Calculated properties

At the PBEsol level, AgIn<sub>5</sub> (space group I4/mcm, tetragonal) (at 3 GPa) shows a calculated band gap of 0.00 eV.